crystal; space group; case; theory; result
cubic Ca2Sn; Fm-3m; +2% uniaxial strain along [001], other dimensions held; BLYP+D3; "energy relative to the unstrained cell 2.591 meV/atom; uniaxial stress, positive in tension 1.180 GPa"
Lu2Ti2O7; C2/m; +3% uniaxial strain along [001], other dimensions held; r²SCAN+SOC; "energy relative to the unstrained cell 7.776 meV/atom; uniaxial stress, positive in tension 5.822 GPa"
MgZn2In2O6; R3m; +2% biaxial strain in the (11-20) plane, other dimensions held; MACE-MPA-0 (machine-learned potential); "energy relative to the unstrained cell 8.372 meV/atom; mean in-plane stress, positive in tension 4.843 GPa"
Mg3BN3; P4/mmm; +3% biaxial strain in the (001) plane, other dimensions held; r2SCAN meta-GGA; "energy relative to the unstrained cell 16.88 meV/atom; mean in-plane stress, positive in tension 7.845 GPa"
GaAl3As2PSb; Pm; -1% biaxial strain in the (001) plane; DFT (PBEsol); "energy relative to the unstrained cell 2.231 meV/atom; mean in-plane stress, positive in tension -1.532 GPa"
Hg3SSe2; P3m1; -2.4% uniaxial strain along [11-20], other dimensions held; PET-MAD-S 1.6 (machine-learned potential); "energy relative to the unstrained cell 3.542 meV/atom; uniaxial stress, positive in tension -1.640 GPa"
Ruddlesden–Popper Sr3Ti2O7; I4/mmm; +0.75% shear strain between [100] and [001]; DFT (PBEsol); "energy relative to the unstrained cell 0.178 meV/atom; shear stress 0.598 GPa"
AlNbO4; Cmmm; +1% biaxial strain in the (100) plane; MACE-MPA-0+D3(BJ) (machine-learned potential); "energy relative to the unstrained cell 3.420 meV/atom; mean in-plane stress, positive in tension 5.098 GPa"
zincblende HgTe; -; +1.5% biaxial strain in the (110) plane, other dimensions held; PET-OMat-S (machine-learned potential); "energy relative to the unstrained cell 4.435 meV/atom; mean in-plane stress, positive in tension 1.161 GPa"
Y2ScRh3Ni3In3; Imm2; +1% biaxial strain in the (010) plane, other dimensions held; PET-OMAD-S (machine-learned potential); "energy relative to the unstrained cell 2.930 meV/atom; mean in-plane stress, positive in tension 2.745 GPa"
Ca3SeC3; Cmmm; +1.5% uniaxial strain along [010]; PBEsol+D4; "energy relative to the unstrained cell 2.273 meV/atom; uniaxial stress, positive in tension 2.376 GPa"
ordered GaP0.5As0.5; P3m1; +1% biaxial strain in the (0001) plane, other dimensions held; DFT (PBEsol); "energy relative to the unstrained cell 2.086 meV/atom; mean in-plane stress, positive in tension 1.859 GPa"
BaSiO3; R-3m; -1.2% biaxial strain in the (11-20) plane; DFT (PBEsol); "energy relative to the unstrained cell 3.771 meV/atom; mean in-plane stress, positive in tension -4.401 GPa"
TiNiGe; Pnma; -0.75% biaxial strain in the (001) plane; r2SCAN meta-GGA; "energy relative to the unstrained cell 1.453 meV/atom; mean in-plane stress, positive in tension -2.289 GPa"
fluorite CaF2; -; +1.12% shear strain between [001] and [110]; vdW-DF; "energy relative to the unstrained cell 0.170 meV/atom; shear stress 0.320 GPa"
Cu2SiS3; Cmc21; +0.75% biaxial strain in the (010) plane; DFT (PBEsol); "energy relative to the unstrained cell 0.986 meV/atom; mean in-plane stress, positive in tension 1.230 GPa"